Calculated properties

ωB97M-V/C-PCM//B3LYP-D4 predicts that the aqueous etch step in which H2O, aided by the F⁻ ion, breaks the Si-O bond of the SiO2 model cluster Si(OSiH3)2F-OSiH3 (3 further explicit waters, etchant at 1 mol/L, associative path) (remark: this method missed its lab check; in ωB97M-V/SMD it lies below a neighboring minimum, so is no barrier from that side) has a Gibbs energy of the third transition state relative to the separated reactants (2 H transfers, 25 °C) of 50.3 kJ/mol.
DLPNO-CCSD(T)/CBS//B3LYP-D4 plus ωB97M-V/SMD solvation predicts that aqueous-phase Si–H scission by OH⁻ in the SiH(SiH3)F-H cluster model of Si (3 further explicit waters, etchant at 1 mol/L, associative path) (remark: this method missed its lab check; in ωB97M-V/SMD it lies below a neighboring minimum, so is no barrier from that side) has a Gibbs energy of the third transition state relative to the separated reactants (H transfer, 25 °C) of 21.1 kJ/mol.
r²SCAN-D4/SMD//B3LYP-D4 gives the aqueous cleavage of the Si-O bond of Si-OH at a corner of the cube Si8O12, whose other corners bear H (a cluster model of SiO2) by HF (3 further explicit waters, etchant at 1 mol/L, associative path) (remark: this method missed its lab check; in ωB97M-V/SMD it lies below a neighboring minimum, so is no barrier from that side) a Gibbs energy of the third transition state relative to the separated reactants (Si-O breaks, 25 °C) of 46.3 kJ/mol.
ωB97M-V/SMD//B3LYP-D4 predicts that the aqueous cleavage of the Si-O bond of Si(CH3)2(OH)-OSiH3 (a cluster model of a low-k organosilicate) by HF with HCl (3 further explicit waters, etchant at 1 mol/L, its parts already together, associative path) (remark: this method missed its lab check; in ωB97M-V/SMD it lies below a neighboring minimum, so is no barrier from that side) has a Gibbs energy of the third transition state relative to the separated reactants (Si-O breaks and H transfer, 25 °C) of 48.2 kJ/mol.
LC-ωPBE-D3(BJ)/SMD//B3LYP-D4 predicts that the aqueous In(OH)2(H2O)-AsH2 + HCl reaction (In–As cleavage, InAs cluster model) (3 further explicit waters, etchant at 1 mol/L, its parts already together, a path on which the metal first binds the new group) (remark: this method missed its lab check; in ωB97M-V/SMD it lies below a neighboring minimum, so is no barrier from that side; includes the metal's uptake of water; the metal may hold too few waters) has a Gibbs energy of the third transition state relative to the separated reactants (In-As breaks, 25 °C) of -30.1 kJ/mol.
r²SCAN-D4/SMD//B3LYP-D4 gives neutral aqueous hydrolysis of Si(OH)F2–OSiH3 (a cluster mimicking SiO2) at the Si–O bond (1 further explicit water, in pure water, associative path) (remark: this method missed its lab check; in ωB97M-V/SMD it lies below a neighboring minimum, so is no barrier from that side) a Gibbs energy of the third transition state relative to the separated reactants (H transfer, 25 °C) of 44.8 kJ/mol and a Gibbs energy of the fourth transition state relative to the separated reactants (Si-O breaks, 25 °C) of 36.2 kJ/mol.
r²SCAN-D4/SMD//B3LYP-D4 predicts that the reaction of Si(NH2)F2-NHSiH3 (Si3N4 cluster model) with two HF in water to break the Si–N bond (3 further explicit waters, etchant at 1 mol/L, its parts already together, associative path) (remark: this method missed its lab check; in ωB97M-V/SMD it lies below a neighboring minimum, so is no barrier from that side) has a Gibbs energy of the third transition state relative to the separated reactants (2 H transfers, 25 °C) of -64.5 kJ/mol.
ωB97M-V/SMD//B3LYP-D4 predicts that the aqueous cleavage of the Si-O bond of Si(OSiH3)(OH)2-OSiH3 (a cluster model of SiO2) by H3PO4 (2 further explicit waters, etchant at 1 mol/L, associative path) (remark: this method missed its lab check; in ωB97M-V/SMD it lies below a neighboring minimum, so is no barrier from that side) has a Gibbs energy of the third transition state relative to the separated reactants (Si-O breaks, 25 °C) of 58.7 kJ/mol.